Calculated properties

## Cd4Mg2SeTe5 (Pmm2), neutral Te-site vacancy (VTe) (site 3 of 5), supercell size: 24 atoms, reference: pure elements
DFT (PBEsol) results
formation energy: 2.3 eV

## BaNaNb2O6 (P4/mmm)
DFT (PBEsol) results
elastic constant C33: 385.4 GPa
elastic constant C44: 83.52 GPa
Poisson's ratio (Hill average): 0.266

## AuCu2Zn (110) surface (Pmm2), 6.5 Å thick film
DFT (PBEsol) results
work function: 4.9 eV

## AgBr2I (C2/m)
DFT (PBEsol) results
formation energy: -0.4 eV per atom

## TiMnO4 (Cccm)
r2SCAN meta-GGA results
largest spin moment on one atom: 2.605 μB

## AlGaO3 (Cm), Hg substitutional on Ga (HgGa) (site 2 of 3), 1 in every 9 substituted
DFT (PBEsol) results
net spin moment of the cell: 1 μB
largest spin moment on one atom: 0.220 μB

## Sc6Se8Zr (I4/mmm), neutral Zr self-interstitial (Zr(i)), supercell size: 30 atoms, reference: pure elements
r2SCAN meta-GGA results
remark: doubtful
formation energy: 0.6 eV

## Ba2CaRuO6 (Fm-3m), Cd substituting for Ca, 1 in 4
r²SCAN+D3(BJ)-ATM results
remark: not the ground state
density of states within about 0.4 eV of the Fermi level: 0.339 states/eV per atom
spin polarisation near the Fermi level: 97.59 %
net spin moment of the cell: 8 μB
largest spin moment on one atom: 1.216 μB

## ordered Mg0.2Hg0.4Zn0.4Te (11-20) surface (R3m), 8.9 Å thick film
HISS results
electron affinity: 3.6 eV

## K2AgVSe4 (Fddd), (100) surface, 7.3 Å film
HISS results
net magnetic moment: 0.1 μB per atom

## Ge2Sc2Te5 (R3m), neutral Ge self-interstitial (Ge(i)), 36-atom simulation cell
rVV10 results
density of states within about 0.4 eV of the Fermi level: 0.268 states/eV per atom

## Ba2CaCu2O6Zn (101) surface (P4/mmm), 7.3 Å thick film
SevenNet-l3i5 (machine-learned potential) results
surface energy: 0.5 J/m²

## Y5HfN6 (C2/m)
PET-OMAD-S (machine-learned potential) results
formation energy: -1.9 eV per atom

## Ni4Pd4Rh (100) surface (I4/mmm), 7.9 Å thick film
r2SCAN meta-GGA results
computed band gap: 0.0 eV

## tellurium dioxide (100) surface (Fdd2), 9.7 Å thick film
TM results
remark: doubtful: it includes the strain energy of another functional's geometry
surface energy: 0.8 J/m²

## 3R-CuLaO2
TASK results
computed band gap: 3.3 eV